W$_2$VB$_2$ in No. 127, point defect Ga$_{B}$, site fraction 1/12
functional: r2SCAN
substitution energy: 3.02 eV